Compound  Space group  Functional  Static relative permittivity
AlGa3O4  C2, No. 5  DFT (PBEsol)  15.2
CsRb3Br4F4  Amm2  DFT (PBEsol)  9.3